Simulation summary

## amorphous In-Ga-Zn oxide (In:Ga:Zn = 3:1:2), O atom (bonded to 3 In; 3.97 Å from the defect) at interstitial H (charge -1; as H on metal; nearest metals In at 1.8 Å, In at 2.0 Å, In at 2.8 Å, In at 3.0 Å and In at 3.4 Å)
HSE06 on r2SCAN geometries results
remark: such values missed their lab check; a learned potential made the glass; usually not the lowest form at this charge; includes a lasting rearrangement of the glass
NQCC C_Q for ¹⁷O: 6.09 MHz

## Al2Y (Fd-3m), Al vacancy (VAl)
RPBE + dilute-defect thermodynamics results
remark: the same calculation in r2SCAN missed its lab check on diffusion in compounds
effective formation energy at 300 °C in the stoichiometric crystal: 1.53 eV
E_f^eff (300 °C, 0.2 at.% excess Al): 2.07 eV
E_f^eff (300 °C, 0.2 at.% excess Y): 0.95 eV

## low-density amorphous InGaZnO4 (5.53 g/cm³), O atom (bonded to 2 In and 1 Ga; 2.93 Å from the defect) at an O vacancy (charge +2; the missing O was bonded to 1 In and 3 Zn; nearest metals Zn at 2.1 Å, In at 2.2 Å, Zn at 2.7 Å, Zn at 2.8 Å and Ga at 3.3 Å)
r2SCAN results
remark: not checked against measurements; a learned potential made the glass; without the cell's charged background, about 0.2 eV higher per unit of positive charge; with the core hole its sign may differ
initial-state O 1s core-level shift (CLS) from the mean O binding energy in the defect-free film: 0.43 eV
initial-state O 1s core-level shift (CLS) from the same atom's binding energy in the pristine structure: 0.14 eV

## molybdenum–iodine neutral-atom pair in isolation, energies in the center-of-mass system, collision at zero impact parameter, lowest state found
scalar-relativistic r2SCAN results
remark: not checked against measurements
minimum internuclear distance at a collision energy of 1000 eV: 0.710 angstrom
minimum internuclear distance at a collision energy of 3000 eV: 0.509 angstrom

## lithium–neon neutral-atom pair in isolation, lowest-lying state found, taken as positive with the positive pole at Ne
scalar-relativistic r2SCAN results
electric dipole moment at an internuclear distance of 0.25 Å: -0.79 D
electric dipole moment at an internuclear distance of 0.3 Å: -1.12 D
electric dipole moment at an internuclear distance of 0.35 Å: -1.31 D
electric dipole moment at an internuclear distance of 0.4 Å: -1.38 D
electric dipole moment at an internuclear distance of 0.45 Å: -1.38 D
electric dipole moment at an internuclear distance of 0.5 Å: -0.90 D

## the reaction cyclo[CH2CH2CH2CH2CH2CH2CHCH]* → cyclo[CH2CH2CH2CHCH2CH2CHCH]* + H* on Rh(211)
optB88-vdW//rev-vdW-DF2 results
remark: not checked against measurements
ΔE_rxn (species adsorbed separately): 0.19 eV

## initially bare monoclinic ZrO2(-111), after adsorbing 5.3 HCl per nm², 1.33 nm² cell
rev-vdW-DF2//r2SCAN+rVV10 results
remark: a rebuilt layer, which a real surface needn't reach
vacuum level shift relative to the unmodified surface, referenced to the electrostatic potential deep in the slab: 1.03 eV

## clean (111) surface of copper, reaction Hf(NMe2)4 → Hf(NMe2)3* + NMe2* (Hf(NMe2)4 = tetrakis(dimethylamido)hafnium) at a full inhibitor layer of benzotriazole (bound by benzotriazole → C6H4N3* + ½ H2; 4.7 per nm²), less one molecule per cell,, 1.48 nm² slab cell, gas phase at 10 Pa
transition-state theory on optB88-vdW//r2SCAN+rVV10 results
remark: not checked against measurements; from a constrained structure, not a true saddle; the inhibitors move aside, over an unknown barrier; with estimated vibrations
decadic logarithm of the rate coefficient in s⁻¹ for reaction out of the adsorbed state at 250 °C: -18.5

## gas-phase reaction Te(iBu)2 → Te(iBu) + iBu
ωB97M(2)//PBE0-D3(BJ) results
BDE at 298 K: 227.1 kJ mol⁻¹

## OH-terminated SiO2(101) (α-cristobalite, single silanols, 4.9 OH nm⁻²), etch step (*O)3Ge(OH) + HF(g) + H2O(g) → (*O)3GeF + H2O(g) + H2O(g) (HF replacing OH, with H2O as the proton's relay; Ge in place of the reacting Si atom), 1.63 nm² supercell
r2SCAN+rVV10 results
final-state length of the newly formed Ge–F bond: 1.71 angstrom

## gaseous Al(O2CH)3, name: tris(formato)aluminium
ωB97M-V//ωB97X-D3(BJ) results
energy of the rearranged cation relative to the cation at the neutral geometry: -1.42 eV

## Ir(CH2CHCH2)(CO)2* dissociation into Ir(CH2CHCH2)(CO)* and CO* on Ir(211)
harmonic transition-state theory on RPBE//rev-vdW-DF2 results
log10 k_fwd (s⁻¹) at 200 °C: 12.6
log10 k_fwd (s⁻¹) at 300 °C: 12.7
log10 k_fwd (s⁻¹) at 400 °C: 12.7
300 °C reverse rate constant per site at unit coverages, log10(k/s⁻¹): 4.2

## gaseous FeF2
ωB97M-V//PBE0-D3(BJ) results
ground-state spin multiplicity (2S+1): 5

## SiClI3 on Ni/Si-terminated NiSi(111)
r2SCAN+rVV10//rev-vdW-DF2 results
remark: the same calculation in rev-vdW-DF2 missed its lab check
adsorption energy (negative values indicate binding): -0.81 eV
E_form using HCl, SiH4, HI and H2 gases as references: -3.67 eV

## unpassivated germanium (100) in the p(2×2) tilted-dimer structure, C atom (bonded to 3 H and C) of intact adsorbed EtOH, coverage = 0.78/nm2
r2SCAN+rVV10 results
d(C–H): 1.09 angstrom
d(C–C): 1.50 angstrom
vertical distance above the highest heavy atom of the adsorbate-free surface: 2.7 angstrom

## monoclinic HfO2 (P2_1/c), substitutional Ti impurity at the Hf site (TiHf), charge -2, spin 1, about C1 symmetry, nucleus: Hf with 7 O at 2.04 to 2.28 Å, 3.38 Å from the atom with the most spin
HSE06 results
remark: hardly checked against measurements for such a metal; the isotropic part lacks core polarization
A_iso(¹⁷⁷Hf): 2.58 MHz
axial hyperfine constant b of hafnium-177 with A∥ = a + 2b: -0.08 MHz

## Si(100)-(2×1), with one H on each dimer atom, etch step (*Si)2(*SiH)SiH + H2O(g) + H2O(g) → (*Si)2SiH(OH) + *SiH2 + H2O(g) (H2O breaking the Si-Si dimer bond, with a second H2O as the proton's relay), 1.18 nm² cell
transition-state theory on rev-vdW-DF2//r2SCAN+rVV10 results
remark: r2SCAN+rVV10 missed its lab check on barriers
base-10 logarithm of the forward rate constant in s⁻¹ at 25 °C, with the adsorbed state as the initial state: -7.4
base-10 logarithm of the forward rate constant in s⁻¹ at 250 °C, with the adsorbed state as the initial state: 0.0
base-10 logarithm of the forward rate constant in s⁻¹ at 600 °C, with the adsorbed state as the initial state: 3.8

## Sn(NMe2)4 adsorbed on hydroxylated anatase TiO2(001), with 4.7 terminal OH per nm², coverage 0.78 per nm², intact
ωB97M-V//r2SCAN+rVV10 results
remark: not checked against measurements; the real surface's reconstruction is left out
E_ads (negative for stable adsorption): -1.82 eV

## aqueous [Ir(OH)4(H2O)2], octahedral, doublet
B3LYP-D4/C-PCM with 12 explicit outer waters results
mean Ir–O(hydroxo) distance: 1.983 angstrom
d_avg(Ir–OH₂): 2.095 angstrom
mean number of hydrogen bonds accepted from the solute by outer-shell water molecules: 7
average number of H-bonds accepted from outer-shell waters: 6.7

## 6.25 cat.% Y-doped tetragonal Hf0.5Zr0.5O2 (P42/nmc) with 1.56% compensating plus 1.56% uncompensated vacancies on the O sites, fully relaxed, single Hf15Zr15Y2O62 SQS
r2SCAN+rVV10 results
remark: not checked against measurements
tr(ε∞)/3: 5.05

## O vacancy near the interface of amorphous Al2O3 on cubic bixbyite In2O3(001), 7.2 Å into the bixbyite In2O3 from interface 2, total charge 0, reaction: the O vacancy + H2 → 2 H on its cations
r2SCAN results
remark: one path at one site in one model; an end point may not be fully relaxed; not checked against measurements
reverse activation energy: 1.30 eV

## loss of one H atom from adsorbed CH3CCHCCH2 to the surface, forming CH2CCHCCH2* and H*, on Al-terminated RuAl(100)
harmonic transition-state theory on rev-vdW-DF2 results
remark: this method missed its lab check on barriers
log10 k_fwd (s⁻¹) at 200 °C: -0.8
log10 k_fwd (s⁻¹) at 300 °C: 1.4
log10 k_fwd (s⁻¹) at 400 °C: 3.0
300 °C reverse rate constant per site at unit coverages, log10(k/s⁻¹): 6.2

## NH2/H-terminated AlN(10-10) (one NH2 on each surface Al, one H on each surface N), band of the rock of NH2 bonded to Al (the higher in wavenumber of 2 such; one mode per cell) at the reacting site after the step N-H* + Hf(NMe2)4 → N-Hf(NMe2)3* + HNMe2, 0.9 nm² supercell
r2SCAN+rVV10 results
remark: not checked against measurements; noisy force constants; the product may have lower forms; less sure, as it couples to atoms that were held
per-cell infrared absorption intensity for light polarized normal to the surface: 0.6 km/mol

## AlN in the flat-layer P6_3/mmc-type hexagonal structure (planarity imposed), 50% of cation sites occupied by Lu, fully relaxed, single Al24Lu24N48 SQS
PBEsol results
remark: not checked against measurements
unit-cell dimension a: 3.584 angstrom
c-axis length: 4.530 angstrom